| crystal | symmetry | theory | remark | E_form [eV atom⁻¹] | lab value |
|---|---|---|---|---|---|
| dihafnium sulfide (Hf2S) | P63/mmc | RPA@r2SCAN | - | -1.18 | - |
| NbW3Se6Te2 | P3m1 | HSE06+D3(BJ) | doubtful: it includes the strain energy of another functional's geometry | -0.55 | - |
| Zn3P2O8 | Cmce | DFT-PBEsol | - | -1.96 | Zn3P2O8 (phase not stated): formation enthalpy -2892 kJ/mol (298 K) |
| CdGa2AsPO7 | R3 | SevenNet-0+D3(BJ) (machine-learned potential) | - | -1.57 | - |
| Co2Pt | P-3m1 | DFT-r2SCAN | doubtful: it includes the strain energy of another functional's geometry | 0.00 | - |
| Hf2SnSe6 | C2/m | SOGGA | doubtful: it includes the strain energy of another functional's geometry | -0.95 | - |
| In8NAs7 | R3 | SCAN | doubtful: it includes the strain energy of another functional's geometry | -0.13 | - |
| In2B2Al3As7 | R3m | DFT-PBEsol | - | -0.01 | - |
| Ti4RuRh | P4/mmm | DFT-r2SCAN | - | -0.62 | - |
| Fe3Au8 | C2/m | DFT-HSE06 | - | -0.07 | - |
| yttria (Y2O3) | R-3c | TPSS | doubtful: it includes the strain energy of another functional's geometry | -3.63 | Y2O3 (cubic, Ia-3): formation enthalpy -455.4 kcal/mol (298 K) |
| BeZrIrAl | P-43m | DFT (LDA) | doubtful: it includes the strain energy of another functional's geometry | -0.47 | - |
| BaMgAg2Nb2O8 | P-3 | DFT (LDA) | doubtful: it includes the strain energy of another functional's geometry | -2.48 | - |
| Ca2FeO3 | Immm | DFT-PBEsol | - | -2.41 | - |
| RbReF6 | Fm-3m | SCAN+rVV10 | - | -2.48 | - |
| Ru4Ni3 | I4/mmm | PET-OMat-S (machine-learned potential) | - | 0.12 | - |